Simulation summary

formula & space group & lab value & functional & electronic permittivity by r2SCAN \\
\hline
TlBa2TaO6 & R-3 & - & DFT (r2SCAN) & 4.89 \\
CsTaMoO6 & Cc & - & DFT (r2SCAN) & 4.56 \\
CsNbMoO6 & Ima2 & - & DFT (r2SCAN) & 4.98 \\
Pb3IBrF4 & I4mm & - & DFT (r2SCAN) & 4.71 \\
CsNa2CuO2 & I4/mmm & - & DFT (r2SCAN) & 3.68 \\
K4Ta4Si3O18 & P-43m & - & DFT (r2SCAN) & 3.56 \\
BaAlSiH & P3m1 & - & DFT (r2SCAN) & 12.06 \\
CdZr(BO3)2 & R-3 & - & DFT (r2SCAN) & 3.63 \\
LiNbO3-type lithium tantalate & - & electronic permittivity = 4.527 (single crystal, along c, 300 K, polarized infrared reflectivity) & DFT (r2SCAN) & 4.63 \\
CaMgTi2O6 & R-3 & - & DFT (r2SCAN) & 4.39 \\
RbTeO3 & R3m & - & DFT (r2SCAN) & 8.14 \\
Cs2AgRhF6 & Fm-3m & - & DFT (r2SCAN) & 3.25 \\
CsSnI2Cl & Pmc21 & - & DFT (r2SCAN) & 5.73 \\
CaPtH6 & F-43m & - & DFT (r2SCAN) & 3.53 \\
Nb2O5 (niobium(V) oxide) & Pbam & - & DFT (r2SCAN) & 6.22 \\
TlInBr2 & Pmmn & - & DFT (r2SCAN) & 6.04 \\